{"compound": "FeCo3Ni2", "space_group": "P3m1", "system": "(11-20) surface, 4.9 Å film", "method": "HSE06", "magnetic moment [μB/atom]": 1.81}
{"compound": "Co2RhPd12", "space_group": "C2/m", "method": "HSE06", "remark": "doubtful: the cells may be in different spin or electronic states, so their differences needn't come from the stated change", "magnetic moment [μB/atom]": 0.67}
{"compound": "Cs2TlMnCl6", "space_group": "Fm-3m", "system": "(110) surface, 7.5 Å film", "method": "HSE12s", "magnetic moment [μB/atom]": 0.40}
{"compound": "Fe2Co", "space_group": "P-6m2", "system": "(11-20) surface, 4.9 Å film", "method": "r²SCAN", "remark": "doubtful", "magnetic moment [μB/atom]": 2.62}
{"compound": "VCs2F4", "space_group": "I4/mmm", "system": "(001)-oriented surface, film thickness 7.3 Å", "method": "vdW-DF2", "remark": "not the ground state; doubtful: the k-mesh, or the interpolation on it, may be too coarse", "magnetic moment [μB/atom]": 0.42}
{"compound": "CuSiF6", "space_group": "P-1", "method": "HSE06", "magnetic moment [μB/atom]": 0.12}
{"compound": "FeGeO3 clinopyroxene", "space_group": "C2/c", "system": "(001)-oriented surface, film thickness 5.0 Å", "method": "HSE06", "magnetic moment [μB/atom]": 0.80}
{"compound": "MoCsO3", "space_group": "P21/m", "system": "(001)-oriented surface, film thickness 14.2 Å", "method": "r²SCAN", "magnetic moment [μB/atom]": 0.20}